Computed values

At the r2SCAN molecular dynamics level, one impact of a neutral 25 eV Ar atom on Si(111)-CH3 with 100 % atop coverage of the top Si atoms (incident along the normal, on a line that passes 1.03 Å from H 2.3 Å above the top and 1.30 Å from H 2.3 Å above the top, slab at 0 K, depths below the host's highest atom, negative above it) (remark: one trajectory, not a mean) shows a depth of the projectile (at 41 fs) of -1.29 Å, a depth of the projectile (at 49.2 fs) of -0.68 Å, a depth of the projectile (at 84.9 fs) of 1.17 Å, a depth of the projectile (at 110.8 fs) of 2.17 Å, a depth of the projectile (at 135.3 fs) of 2.20 Å and a depth of the projectile (at 294.5 fs) of 1.39 Å.

At the r2SCAN+rVV10//rev-vdW-DF2 level, the reaction Rh(acac)(cod)* → Rh(CH3C(O)CHC(CH2)O)(cod)* + H* on Rh(211) precovered with 5.6 Al per nm² (1.78 nm² cell, acac: acetylacetonate, cod: 1,5-cyclooctadiene) (remark: the same calculation in rev-vdW-DF2 missed its lab check on clean surfaces' barriers; the slab's lower magnetic state isn't used) shows an energy of the transition state relative to the gas-phase reactant of -3.19 eV.

At the r²SCAN level, P_Si in the vicinity of the Al2O3/Si(001) interface (3.2 Å into the Si from interface 1, the upper (001) face of Si against Al2O3) (remark: one site in one model; shallow levels aren't counted; includes a wider rearrangement of the stack) shows a stable charge across the gap of Si of 1 e.

At the HSE level, the Sc_{Hf} defect in polar orthorhombic HfO2 (Pca21, #29) (charge 0, spin 1/2, about C1 symmetry, nucleus: O with 2 Hf at 2.02 to 2.11 Å and 1 Sc at 2.16 Å, 2.68 Å from the atom with the most spin) (remark: a lower, rearranged state exists; the electron may be partly the host's own) shows an isotropic ¹⁷O hyperfine coupling a of -5.61 MHz, an axial ¹⁷O hyperfine coupling b (A∥ = a + 2b) of -6.90 MHz, a net spin on the atom (in its Voronoi cell) of 0.038 electrons, a net s spin on the atom (in its PAW sphere) of 0.001 electrons and a net p spin on the atom (in its PAW sphere) of 0.035 electrons.

At the r²SCAN level, cleavage on the (111) plane of FLi (Fm-3m, #225) (cut between atomic planes 1.15 Å apart, with Li outermost on one side and F on the other) (remark: not checked against measurements) shows a peak traction (in rigid separation) of 47.5 GPa and an opening at the peak traction of 1.05 Å.

According to r2SCAN+rVV10, Al at the coincidence interface of Cu(111) with two sheets of 2H-MoS2 (substituting for Cu 3.1 Å from the interface plane, one solute atom per 1.04 nm², matched at 19:12 surface cells, rotated by 6.6°, MoS2 strained by -0.2% and -0.2%) (remark: not checked against measurements; an idealized interface, with no sites tried inside the MoS2) has a segregation energy from a substitutional site in bulk Cu (negative if bound) of 0.06 eV.

At the r2SCAN + Kubo-Greenwood on PBEsol geometries level, randomly placed Zn atoms on Mo sites in Mo (Im-3m) (12.0 per 100 lattice sites, atoms at rest, averaged over directions) shows a residual resistivity of 69.4 μΩ cm and a residual resistivity per defect concentration of 5.8 μΩ cm per % of sites.

According to transition-state theory on HSE06-D3(BJ)//r2SCAN+rVV10, the reaction BCl3 → BCl2* + Cl* (dissociative adsorption) on bare wurtzite ZnO(10-10) (1.34 nm² cell) (remark: r2SCAN+rVV10 missed its lab check on barriers) has a log10 of the rate constant of crossing the barrier in s⁻¹ (from the adsorbed state, 100 °C) of 11.9.

According to PBEsol on r2SCAN geometries, the recoil ejection of H from the surface of (100) face of Si0.5Ge0.5, 2×1 reconstructed and covered with one hydrogen per dimer atom, after gaining 2.4 HCl units per square nanometer (kick along the outward normal to the H atom, which has 1 H-Ge bond to the surface and lies 1.84 Å below the highest atom, 1.22 nm² cell at 0 K) (remark: not checked against measurements) has a frozen-atom removal energy (to take neutral H far away with every atom frozen) of 3.17 eV.

According to rev-vdW-DF2, Cu(P(CH3)3)(acac) adsorbed on Al-terminated θ-CuAl2(001) precovered with 16.4 H per nm² (1.83 nm² cell, acac: acetylacetonate) (remark: the surface itself rearranges; a bond is so stretched that an adsorbate may be little more than its pieces; the layer rearranges into a higher form than its reference, and a lower one may exist; an adsorbed state may be short-lived; it may split as it lands; may include a further rebuilding of the surface) has a shortest bond from adsorbate Cu to surface Cu of 2.48 Å, a shortest bond from adsorbate Cu to surface Al of 2.52 Å, a shortest bond from adsorbate C to surface Al of 2.06 Å, a shortest bond from adsorbate O to surface Al of 1.82 Å, a longest C-C bond length within the adsorbate of 1.52 Å and a longest C-O bond length within the adsorbate of 1.55 Å.

At the ωB97M-V/SMD//B3LYP-D4 level, the aqueous cleavage of the Si-Si bond of Si(OH)3-Si(OH)3 (a cluster model of silicon) by F⁻ (3 further explicit waters, etchant at 1 mol/L, associative path) (remark: this method missed its lab check; the change with temperature is unreliable) shows a Gibbs energy barrier at 80 °C (largest rise from the reactants or any minimum reached first) of 75.1 kJ/mol and a log10 of the Eyring rate per bond in s⁻¹ (80 °C, 1 mol/L of etchant) of 1.8.

According to HSE06 ΔSCF on r2SCAN+rVV10 geometries, an O atom (in C5H5F3O2; bonded to H and C; donating an H bond to O) of reacted trifluoroacetylacetone (enol) (turned into C6H8F3O2 (with CH3 from the slab, on Si)) on (101) surface of α-cristobalite SiO2 bearing 2.4 trimethylsiloxy and 2.4 OH groups per square nanometer (coverage 0.61 per nm²) (remark: not checked against measurements; one of several forms of this termination; other products may be lower) has a core-level O 1s binding-energy shift (relative to O bonded to H and C in gaseous Htfac) of -1.46 eV.

According to r2SCAN + Landauer transport, the nitrogen-containing Σ = 7 (321)[-111] symmetrical tilt boundary in face-centred cubic Ir (interstitial, 3.62 solute atoms per nm²) (remark: this method missed its lab check on pure metals' clean boundaries; may not be converged) has a specific resistance added to the clean boundary's of -0.061 fΩ m², a specific resistance of 0.694 fΩ m², a mean electron reflection probability of 58.2 % and a Landauer conductance per area of 0.8383 ×10¹⁵ S/m².

According to LAK with a full core hole on r2SCAN geometries, an O atom (neighbours In at 2.01 Å (which has 5 O), In at 2.04 Å (5 O), In at 2.22 Å (6 O)) in a-In-Ga-O (cation ratio In:Ga = 1:1) (defect-free, quenched sample 7, 1 eV broadening, energy scale calibrated to ZnO's measured peak) (remark: not checked against measurements; a learned potential made the glass) has a peak cross-section of the O K-edge absorption (1st of 3 peaks) of 0.78 Mb, a peak cross-section of the O K-edge absorption (2nd of 3 peaks) of 0.68 Mb and a peak cross-section of the O K-edge absorption (3rd of 3 peaks) of 0.45 Mb.

According to r2SCAN on r2SCAN+rVV10 geometries, an unsupported (101) nanosheet comprising 6 cationic layers of t-ZrO2 (P42/nmc) (indexed on a 3.6 × 3.6 × 5.2 Å cell, bare, doped with 1 Ca for Zr and 1 O vacancy per 45 Å² cell, dopants in the middle layers) (remark: not checked against measurements; the doped film is only metastable; includes a rearrangement of a face) has a solution energy (taking up rock-salt CaO and giving off monoclinic ZrO2) of 0.091 eV per Ca and a magnitude of the change on doping in the vacuum-level step of 0.28 eV.

At the rev-vdW-DF2 level, C2H5-precovered Ru(0001) (4.9 C2H5 per nm²) with adsorbed O2 (1.02 nm² cell) (remark: an adsorbed state may be short-lived; the layer has a lower arrangement that the search missed; the search may have missed a lower arrangement of the layer) shows a shortest bond from adsorbate O to surface Ru of 2.11 Å and a O-O bond length within the adsorbate of 1.36 Å.

At the r²SCAN level, an O atom (bonded to 4 In; 3.57 Å from the defect) at interstitial H (charge -1; as a hydroxyl; nearest metals In at 2.5 Å, In at 2.5 Å, In at 2.6 Å, In at 2.8 Å and In at 3.2 Å) in a-In-Ga-O (cation ratio In:Ga = 3:1) (remark: such values missed their lab check; a learned potential made the glass; metals trap two of the electrons, and in HSE06 such forms are almost never as stable as charge +1; includes a lasting rearrangement of the glass) shows a quadrupole coupling C_Q of ¹⁷O of -1.08 MHz and a field-gradient asymmetry η of 0.32.

At the LAK with a full core hole on r2SCAN geometries level, an O atom (neighbours Ga at 1.83 Å (which has 4 O), Ga at 1.84 Å (4 O), In at 2.33 Å (4 O); 3.62 Å from the defect) at an O vacancy (charge 0; the missing O was bonded to 1 In, 1 Ga and 1 Zn; nearest metals Zn at 1.5 Å, In at 1.6 Å, Ga at 2.6 Å, Ga at 3.3 Å and In at 3.7 Å) in melt-quenched amorphous InGaZnO4 (quench rate 3 K/ps) (1 eV broadening, energy scale calibrated to ZnO's measured peak) (remark: not checked against measurements; a learned potential made the glass) shows a peak cross-section of the O K-edge absorption (1st of 3 peaks) of 1.07 Mb, a peak cross-section of the O K-edge absorption (2nd of 3 peaks) of 0.69 Mb and a peak cross-section of the O K-edge absorption (3rd of 3 peaks) of 0.52 Mb.

According to LDA on r2SCAN+rVV10 geometries, a shorted capacitor of wurtzite AlN (0001) between Pt(111) electrodes (8 cation planes thick, fcc Pt strained to fit the film, abrupt single-domain model, with 1/3 H added for each outermost cation at its top interface, polarized away from the top interface) (remark: not checked against measurements; an electrode reconstructed; an electrode reconstructed in the reference capacitor) has a shift of the top interface's electron barrier from the stoichiometric interface's of -0.09 eV.

According to HSE, the Mg_{Hf}–Y_{Hf} complex in ordered Hf0.5Zr0.5O2 (Pc, #7) (polar orthorhombic phase, Hf and Zr in alternate (001) planes, charge 0, spin 1/2, about C1 symmetry, nucleus: Hf with 8 O at 2.04 to 2.63 Å, 2.63 Å from the atom with the most spin) (remark: a lower, rearranged state exists) has a net spin on the atom (in its Voronoi cell) of -0.009 electrons, a net p spin on the atom (in its PAW sphere) of -0.001 electrons and a net d spin on the atom (in its PAW sphere) of -0.008 electrons.

At the LAK on r2SCAN geometries level, a Ga atom (bonded to 4 O; 3.97 Å from the defect) at an O vacancy holding one H (charge +1; as H on metal; the missing O was bonded to 3 Ga and 1 Zn; nearest metals Ga at 1.7 Å, Ga at 2.1 Å, Ga at 2.3 Å, Zn at 2.8 Å and Ga at 3.5 Å) in a-Ga-Zn-O (cation ratio Ga:Zn = 5:1) (remark: such values missed their lab check; a learned potential made the glass) shows a quadrupole coupling C_Q of ⁷¹Ga of 21.2 MHz.

At the r2SCAN ΔSCF on HSE06 geometries level, an O atom (bonded to 2 Si at 1.58 to 1.68 Å with an angle of 159°; 2.6 Å from the defect's centre; 0.6 Å into the amorphous SiO2 from the interface) at a regular Si-Si bond with added F (charge +1; 0.2 Å into the amorphous SiO2 from the interface) in a stack of SiO2 on Si(001) (remark: atoms' shifts narrowly missed their lab check; one small model of the interface) shows a core-level O 1s binding-energy shift (relative to the mean line inside the amorphous SiO2 without the defect) of 0.37 eV.

According to DD-r2SCAN + one-dimensional multiphonon theory with HSE06 coupling, the O_{N}–Va_{Ga} complex in wurtzite GaN (net spin 2 μB at charge 0 and 1 μB at charge -1) (remark: the spin is unsure; the carrier changes its orbital on the way; from an extrapolated curve; other routes probably dominate; such values missed their lab check badly, and real capture can be far faster) has a direct multiphonon capture cross-section at 300 K (electron capture at charge 0) of 1.3e-24 cm².

At the GGA-PBEsol level, the S_{i} defect in rock-salt MgO (in the lowest form on its migration path) (remark: a rival form or path lies close; not checked against measurements) shows a relaxation volume (charge +2, Fermi level at the valence band top) of 29.9 Å³ and a relaxation volume (charge +2, Fermi level at the conduction band bottom) of 49.5 Å³.

According to r2SCAN with half a core hole, an O atom (neighbours In at 2.15 Å (which has 6 O), In at 2.18 Å (6 O), In at 2.22 Å (6 O), In at 2.28 Å (5 O)) in amorphous In-Ga-Zn-O (In:Ga:Zn = 2:1:3) (defect-free, quenched sample 3, 1 eV broadening, energy scale calibrated to ZnO's measured peak) (remark: such values missed their lab check; a learned potential made the glass) has a peak energy of the O K-edge absorption (5th of 5 peaks) of 544.1 eV.

At the RPBE//rev-vdW-DF2 level, the SiH2I2* → SiHI2* + H* step on Si-terminated t-MoSi2(112) at a PF3 precoverage of 4.0 nm⁻² (1.24 nm² cell) (remark: the layer has a lower arrangement that the search missed; the surface itself rearranges; the layer rearranges into a lower form than its reference; the search may have missed a lower arrangement of the layer; only an estimate, as no saddle converged) shows an energy of the transition state relative to the gas-phase reactant of 1.85 eV.

According to r²SCAN, the Va_{Ti}–H_{i} complex in rutile (O2Ti) (charge -3, Cs symmetry, local vibrational mode: the highest of 2, mainly a stretch of O-H) (remark: the perfect host has unstable modes in r2SCAN) has an isotope shift of the harmonic wavenumber (D in place of the defect's H) of -981.9 cm-1, a harmonic H/D wavenumber ratio (D in place of the defect's H) of 1.374 and an isotope shift of the harmonic wavenumber (¹⁸O in place of ¹⁶O at an O 0.97 Å from the defect's H) of -11.6 cm-1.

According to HISS, a Si vacancy with added 3 H near the interface of nitrided SiO2 on 4H-SiC(11-20) (2.2 Å into the 4H-SiC from interface 1) (remark: one site in one model; the defect moves or rebonds away from this site; includes a wider rearrangement of the stack; its depth differs with its charge; not checked against measurements) has a binding energy (positive if bound) relative to 3 free H atoms (charge +2 before and after) of 8.59 eV.

At the PBE0-D3(BJ)/SMD//B3LYP-D4 level, aqueous-phase rupture of the Ge–Si linkage in GeH(SiH3)2-SiH3, a cluster mimicking SiGe, by OH⁻ in the presence of N(CH3)4⁺ (3 further explicit waters, etchant at 1 mol/L, its parts already together, an alternative to the lowest path found, associative path) (remark: this method missed its lab check; the vibrations don't confirm a saddle; ωB97M-V's barriers for Ge and SiGe are far above those from measured etch rates) shows a Gibbs energy barrier at 25 °C (largest rise from the reactants or any minimum reached first) of 115.9 kJ/mol.

According to r2SCAN+rVV10, (Sc, P):Hf0.5Zr0.5O2, antipolar orthorhombic Pbca, Sc/(all cations) = 3.12%, P/(all cations) = 3.12% (stress-free, one quasi-random Hf15Zr15ScPO64 cell) has an effective coordination number of P of 4.0, a mean bond length of P of 1.561 Å, an effective coordination number of O of 3.2 and a mean bond length of O of 2.097 Å.

At the LAK on r2SCAN geometries level, a Zn atom (bonded to 4 O; 3.30 Å from the defect) at interstitial H (charge -1; as a hydroxyl; nearest metals Zn at 2.4 Å, Zn at 2.9 Å, In at 2.9 Å, Zn at 2.9 Å and In at 3.0 Å) in a-In-Zn-O (cation ratio In:Zn = 1:3) (remark: such values missed their lab check; a learned potential made the glass; it may ionize in a larger cell; metals trap two of the electrons, and in HSE06 such forms are almost never as stable as charge +1; includes a lasting rearrangement of the glass) shows a quadrupole coupling C_Q of ⁶⁷Zn of 37.4 MHz.

According to r²SCAN, a vacancy of Zn next to interstitial H in zinc-blende ZnS (F-43m) (charge -1, C3v symmetry, local vibrational mode: the 3rd highest of 3, mostly of atoms other than the defect's H, 2-fold degenerate, in a phonon gap) (remark: its lab check passed, but had no case like this) has a harmonic wavenumber of 255 cm-1, a harmonic wavenumber (64-site cell, one k-point) of 258 cm-1 and a harmonic wavenumber (D in place of the defect's H) of 249 cm-1.